Calculations on Ca₂TiTaO₆ (P4/mmm) with r²SCAN yield a DOS within ~0.2 eV of EF of 0.205 states/eV per atom.
With SCAN, we obtain for TiCo₂Al (P4/mmm) (under uniaxial strain of -2.4% in the [001] direction, other dimensions fixed) a DOS within ~0.2 eV of EF of 0.633 states/eV per atom and a Fermi-surface average of vF of 3.186 10⁵ m/s.